Simulation summary

| compound | space group | case | functional | E$_{surf}$ (lowest-energy face and termination, Ir-rich limit) [J/m²] | WF of the energetically favored termination of the easiest-to-form face at the Ir-rich end of the chemical potential range [eV] |
|---|---|---|---|---|---|
| LaLu$_{7}$Ir$_{8}$ | P4/mmm | rich: Ir | r2SCAN meta-GGA | 1.04 | 1.90 |